With HSE, we obtain for the (010) surface of Fe2P2O7 (P21/c) (14.7 Å film) a magnetization M of 0.73 Bohr magnetons per atom.